First-principles data

| formula | symmetry | case | method | remark | relative energy E_rel (reference: P41212 structure) [meV per atom] |
|---|---|---|---|---|---|
| tetragonal germanium dioxide | - | - | SevenNet-l3i5 (machine-learned potential) | - | 7.75 |
| rutile-type silica | - | - | DFT-r2SCAN | doubtful: it includes the strain energy of another functional's geometry | 126.2 |
| SnF2 | P41212 | started as P212121 | DFT-PBE | - | 0.00 |
| CO2 | P3121 | - | DFT-PBEsol | - | 81.17 |